DFT results

InGe2SbS5, sheet, under an in-plane biaxial strain of +1.2% by GLLB-SC -> mean electron effective mass 0.26 electron masses
monoclinic SnPbO2 (Cm, #8) by LDA -> mean electron effective mass 0.31 electron masses
orthorhombic AlB3N3P (Pmm2, #25) by LDA (remark: doubtful) -> mean electron effective mass 0.59 electron masses
Na2MoO4 (Cmcm), on the lattice of Na2CrO4 by PBE -> mean electron effective mass 4.02 electron masses
tetragonal ordered MgS0.2Se0.8 (I-4m2, #119) by PBEsol -> mean electron effective mass 0.20 electron masses
monoclinic ordered W0.25Mo0.75O3 (Pm, #6), +3% (001) biaxial strain by rev-vdW-DF2 -> mean electron effective mass 1.36 electron masses
MgSn2TeO6 (Fm-3m) by LDA -> mean electron effective mass 0.48 electron masses
BiSb3Te6, sheet by PW91 -> mean electron effective mass 0.10 electron masses
orthorhombic KSn3P3 (Pnma, #62), -3.6% uniaxial deformation along [010], cell otherwise fixed by PBE (remark: doubtful) -> mean electron effective mass 0.35 electron masses
rhodochrosite (MnCO3) (R-3c, #167) by LDA+U -> mean electron effective mass 1.26 electron masses
monoclinic CuInW2O8 (P2, #3), uniaxial [001] strain of +1% by r2SCAN -> mean electron effective mass 2.04 electron masses
Cs2ScTlCl6 (Fm-3m), +1.6% biaxial strain in the (001) plane by PBE (remark: doubtful) -> mean electron effective mass 1.82 electron masses